First-principles data

Ta2Cr3Ge [R-3m]; DFT (r2SCAN); average volume per atom: 13.9 Å³ per atom
Mn3Fe2CoNi3 [P4mm]; DFT (r2SCAN); density: 7.79 g/cm³; energy relative to the most stable decomposition products: 37 meV per atom; E_coh: 4.40 eV/atom; N(E_F): 0.52 per eV per atom
junction between In0.75Ga0.25As0.6875P0.3125 and In0.375Al0.625As0.75P0.25 on a (001) InP substrate; HSE06 + SOC; conduction band lineup (In0.375Al0.625As0.75P0.25 measured from In0.75Ga0.25As0.6875P0.3125): 0.775 eV; valence band lineup (In0.75Ga0.25As0.6875P0.3125 measured from In0.375Al0.625As0.75P0.25): 0.220 eV; calculated E_g(In0.75Ga0.25As0.6875P0.3125): 0.756 eV; calculated E_g(In0.375Al0.625As0.75P0.25): 1.75 eV
Zn8TeSe2S5 [P1]; DFT (r2SCAN); formation energy from the elements: -0.87 eV/atom
hexagonal NbSe2 (0001)/tetragonal Ti5Si4 (100) interface; r2SCAN+rVV10; interfacial work of separation: 1.96 J m-2; shortest distance across the interface: 2.34 Å; CPD: 1.85 eV
junction between Hg0.1875Mg0.8125S and MgSe on a (001) Zn0.625Cd0.375Se substrate; HSE06 + SOC; conduction band lineup (MgSe measured from Hg0.1875Mg0.8125S): 0.671 eV; valence band lineup (Hg0.1875Mg0.8125S measured from MgSe): -0.232 eV; calculated E_g(Hg0.1875Mg0.8125S): 3.10 eV; calculated E_g(MgSe): 3.54 eV
Hf6NiAlSb [I4cm]; DFT (r2SCAN); density: 11.78 g/cm³; energy relative to the most stable decomposition products: 73 meV per atom; E_coh: 5.83 eV/atom; N(E_F): 0.97 per eV per atom
rhombohedral Ti5Al2C3 (0001)/W (100) [Pm-3n] interface; r2SCAN+rVV10; interfacial work of separation: 5.28 J m-2; shortest distance across the interface: 2.74 Å; CPD: -0.268 eV
ZnSrO2 [Pnma]; DFT (r2SCAN); shear modulus of elasticity: 55 GPa; elastic modulus: 139 GPa
R-3c Al2O3(01-12) on P-3m1 CaMg2N2(10-11), fit 2; r2SCAN+rVV10 with HSE06 band edges; valence band lineup (Al2O3 measured from CaMg2N2): -2.90 eV; conduction band lineup (Al2O3 measured from CaMg2N2): 1.99 eV
BeNb3C [Cmcm]; r2SCAN+rVV10; W_adh with GaN(10−10) (DFT, r²SCAN+rVV10): 3.51 J m-2; wetting ratio with the (10−10) surface of GaN calculated using r2SCAN with rVV10 nonlocal correlation: 0.56
Sc2Bi [P4/nmm], partner: MgO(001); DFT (r2SCAN); W_ad on MgO(001) (r2SCAN): 0.53 J m-2; wetting ratio on MgO(001) (r2SCAN): 0.39; interfacial energy γ with the (001) surface of MgO calculated using the r2SCAN functional: 1.24 J m-2
α-ZrSi; DFT (r2SCAN); bulk elastic modulus: 149 GPa
F-43m BP(110) on F-43m GaN(110); r2SCAN+rVV10; interfacial work of separation: 4.13 J m-2; shortest distance across the interface: 1.58 Å; interface dipole barrier: 1.38 eV
junction between CdSe and ZnSe0.1875Te0.8125 on a (001) ZnTe substrate; HSE06 + SOC; conduction band lineup (ZnSe0.1875Te0.8125 measured from CdSe): 1.11 eV; valence band lineup (CdSe measured from ZnSe0.1875Te0.8125): -0.715 eV; calculated E_g(CdSe): 1.38 eV; calculated E_g(ZnSe0.1875Te0.8125): 1.78 eV
MoSeS/MoSTe bilayer; r2SCAN+rVV10; interlayer binding energy per unit area: 18.1 meV/Å^2; interlayer separation: 3.65 Å; interfacial dipole step ΔV: 0.176 eV